Calculated properties

Formula & Symmetry & Case & Method & Remark & Result \\
\hline
2H-MoS2 & P63/mmc & Se on S's site next to a vacancy of S, 2H polytype, at the measured lattice, charge 0, atom: Se with 3 Mo at 2.51 to 2.55 Å and 3 S at 3.10 to 3.21 Å, part of the defect & PBEsol ΔSCF on r2SCAN geometries & such values missed their lab check, which had only other elements & core-level Se 3d binding-energy shift (relative to Se on S's site at charge 0) -0.03 eV \\
ZnSe & - & v_{Zn}-H_{i} pair, charge -1, atom: Se with 3 Zn at 2.39 to 2.40 Å, 2.3 Å from the defect & PBEsol ΔSCF on r2SCAN geometries & such values missed their lab check, which had only other elements & core-level Se 3d binding-energy shift (relative to the perfect crystal) -0.91 eV \\